{"compound": "GeSi2N4", "space_group": "P21/m", "system": "(010) surface plane, 4.4 Å film", "method": "PBEsol", "ionisation energy [eV]": 5.9}
{"compound": "KSbS2", "space_group": "C2/c", "system": "(001) surface, 5.8 Å film", "method": "PBE0@PBE", "ionisation energy [eV]": 5.7}
{"compound": "AlBNP", "space_group": "P3m1", "system": "(11-20) surface plane, 7.9 Å film", "method": "MS2", "ionisation energy [eV]": 5.4}
{"compound": "CaCrO4 (calcium chromate)", "space_group": "I41/amd", "system": "(110) surface plane, 7.8 Å film", "method": "MS2", "remark": "doubtful", "ionisation energy [eV]": 7.6}
{"compound": "Bi2Te3 (bismuth(III) telluride)", "space_group": "R-3m", "system": "nanosheet, 3 layers", "method": "PBE+D3", "ionisation energy [eV]": 4.8, "measured": "Bi2Te3 (R-3m): ionisation energy 5.3 eV (photoemission threshold)"}
{"compound": "alpha-Sn", "space_group": "Fd-3m", "system": "(001) surface, 10.0 Å film, hydrogen-capped", "method": "PBE", "ionisation energy [eV]": 4.8}
{"compound": "GaAlAs2", "space_group": "Cm", "system": "(010) surface, 10.0 Å film", "method": "LDA", "ionisation energy [eV]": 5.3}
{"compound": "MgZnO2", "space_group": "Pmn21", "system": "(100) surface, 8.2 Å film", "method": "PBE", "ionisation energy [eV]": 5.8}
{"compound": "Bi3SbTe6", "space_group": "Pm", "system": "nanosheet, 1 layer", "method": "PBE+D3(BJ)", "ionisation energy [eV]": 5.2}
{"compound": "Na6ZnSn2", "space_group": "C2/m", "system": "(010) surface plane, 11.0 Å film", "method": "r2SCAN", "ionisation energy [eV]": 3.2}
{"compound": "zinc-blende InSb", "space_group": "F-43m", "system": "(110) surface, 11.5 Å film", "method": "HSE03", "ionisation energy [eV]": 4.8, "measured": "ionisation energy 4.77 eV (single crystal, (110) face, photoelectric threshold)"}
{"compound": "InGaAlP3", "space_group": "P3m1", "system": "(11-20) surface, 7.9 Å film", "method": "PBE", "ionisation energy [eV]": 5.4}
{"compound": "CuPt-ordered InSb0.5As0.5", "system": "(11-20) surface plane, 9.1 Å film", "method": "HSE06+D3(BJ)", "ionisation energy [eV]": 5.1}
{"compound": "ordered Ga0.5Al0.5N", "space_group": "P3m1", "system": "(11-20) surface plane, 6.3 Å film", "method": "LDA", "ionisation energy [eV]": 6.1}
{"compound": "HfPtS2Se2", "space_group": "Pm", "system": "nanosheet, 1 layer", "method": "PBE+D3(BJ)", "remark": "doubtful", "ionisation energy [eV]": 5.3}
{"compound": "In2GaSb2As", "space_group": "Cm", "system": "(010) surface plane, 9.0 Å film", "method": "r2SCAN+D4", "ionisation energy [eV]": 4.9}
{"compound": "HfSiO4 (hafnium orthosilicate)", "space_group": "Cmmm", "system": "(010) surface plane, 9.8 Å film", "method": "PBEsol", "ionisation energy [eV]": 6.8}
{"compound": "ordered GaTe0.5Se0.5", "space_group": "P3m1", "system": "nanosheet, 4 layers", "method": "r2SCAN+D3(BJ)", "remark": "doubtful", "ionisation energy [eV]": 5.7}
{"compound": "Hf2ZrSe6", "system": "nanosheet", "method": "PBE", "ionisation energy [eV]": 5.6}
{"compound": "MgO (magnesia)", "system": "(001) slab, about 8 Å thick, with Zn for the outermost Mg", "method": "HSE06@PBE", "ionisation energy [eV]": 6.3}
{"compound": "WSeTe", "space_group": "P63mc", "system": "nanosheet, 1 layer", "method": "PBE", "remark": "doubtful", "ionisation energy [eV]": 5.3}
{"compound": "MgTe (magnesium telluride)", "system": "(001) slab, about 12 Å thick", "method": "PBEsol", "ionisation energy [eV]": 5.1}
{"compound": "tetradymite-type Sb2SeTe2", "space_group": "R-3m", "system": "sheet, 1 layer", "method": "LDA", "ionisation energy [eV]": 5.1}
{"compound": "corundum-type indium(III) oxide", "system": "(0001) surface plane, 9.7 Å film", "method": "HSE06@PBE", "ionisation energy [eV]": 7.7, "measured": "In2O3 (Ia-3): ionisation energy 8.15 eV"}